At the HSE level, double perovskite InO6SbSr2 shows a high-frequency dielectric constant of 3.77, a real part of the refractive index of 1.94, a birefringence of 0.007, an electronic zero-frequency reflectivity R(0) of 0.102 and an electronic contribution to the polarizability of 15.3 Å³ per formula unit.